formula; symmetry; case; method; result
Rh3YP; I4mm, No. 107; V_Y⁰, calculated in a cell of 25 atoms; GAM; density of states within about 0.4 eV of the Fermi energy 0.779 states/eV per atom
Ga2IrHf5; Fmmm, No. 69; Ir_Ga⁰, calculated in a cell of 32 atoms; HISS; density of states within about 0.4 eV of the Fermi energy 0.682 states/eV per atom
WTaGe; P31m, No. 157; -; DFT (PBEsol); density of states within about 0.4 eV of the Fermi energy 0.404 states/eV per atom
Sn5Ge2Si5; Pm, No. 6; Ga_Sn (next to 1 Ge and 3 Sn), 1 of 10 replaced; optB88-vdW; density of states within about 0.4 eV of the Fermi energy 0.122 states/eV per atom
VHf2S4Se2; P-3m1, No. 164; -; r2SCAN+D3(BJ); "density of states within about 0.4 eV of the Fermi energy 0.227 states/eV per atom; spin polarization ratio near the Fermi energy 78.83 %; largest on-site spin moment 1.375 μ_B"
Hf2GeSb; P6_3/mmc, No. 194; Ge_Hf⁰, calculated in a cell of 32 atoms; DFT (PBEsol); density of states within about 0.4 eV of the Fermi energy 0.462 states/eV per atom
Bi6AuPd3Sb2; R-3, No. 148; Ag_Au, 1 of 4 replaced; HSE06 hybrid DFT; density of states within about 0.4 eV of the Fermi energy 0.377 states/eV per atom
Ti5Pt3; P63/mcm; neutral Ti vacancy (8-fold site), 32-atom cell; r2SCAN+SOC; density of states within about 0.4 eV of the Fermi energy 0.974 states/eV per atom
Ge2Si3C2; R3m, No. 160; -; HSE06 hybrid DFT; density of states within about 0.4 eV of the Fermi energy 0.097 states/eV per atom
tetragonal Mo5Si3; I4/mcm, No. 140; -; DFT-LDA; density of states within about 0.4 eV of the Fermi energy 0.663 states/eV per atom
In5FeY; Pmmm, No. 47; -; r2SCAN meta-GGA; "density of states within about 0.4 eV of the Fermi energy 0.374 states/eV per atom; largest on-site spin moment 2.591 μ_B"
La4InTe3; I4/mmm; -; DFT (PBEsol); density of states within about 0.4 eV of the Fermi energy 0.516 states/eV per atom
RuTiSr2O6; Fm-3m, No. 225; La_Sr, 1 of 8 replaced; HISS; "density of states within about 0.4 eV of the Fermi energy 0.052 states/eV per atom; spin polarization ratio near the Fermi energy -100 %; net spin magnetization integrated over the cell 7 μ_B; largest on-site spin moment 1.208 μ_B"
WTa3S7Se; Cm, No. 8; V_Ta⁰ (site 3 of 3), calculated in a cell of 36 atoms; SOGGA; density of states within about 0.4 eV of the Fermi energy 0.506 states/eV per atom
GaCoFeNb; F-43m, No. 216; -; DFT (PBEsol); "density of states within about 0.4 eV of the Fermi energy 0.662 states/eV per atom; spin polarization ratio near the Fermi energy 49.55 %; largest on-site spin moment 0.576 μ_B; MAE per atom (> 0 for easy axis) 0.000 meV/atom; MAE per unit volume (positive for easy-axis anisotropy) 0.000 MJ/m³; local orbital moment on the most magnetic species 0.013 μ_B"
Al3Ir4Fe; P4/mmm, No. 123; V_Fe⁰, calculated in a cell of 32 atoms; HSE06 hybrid DFT; "density of states within about 0.4 eV of the Fermi energy 0.130 states/eV per atom; spin polarization ratio near the Fermi energy 12.09 %; net spin magnetization integrated over the cell 13.34 μ_B; largest on-site spin moment 3.707 μ_B"